tetragonal ordered Mg₀.₅Hg₀.₅Te (space group I-42d, no. 122), neutral missing mercury atom (V_Hg) by r2SCAN → ΔM_tot per vacancy 0.00 Bohr magnetons
orthorhombic Zr₂Pd₂Au (space group Cmcm, no. 63), neutral missing palladium atom (V_Pd) by r2SCAN → ΔM_tot per vacancy 0.00 Bohr magnetons